| formula | symmetry | system | functional | density of states within about 0.2 eV of the Fermi level [states/eV per atom] | mean Fermi velocity [10⁵ m/s] | spin polarisation near the Fermi level [%] | largest spin moment on one atom [μB] |
|---|---|---|---|---|---|---|---|
| Fe₂MnPd | Fm-3m | at a pressure of 5 GPa | MS-PBEl | 0.845 | 3.044 | -63.85 | 3.123 |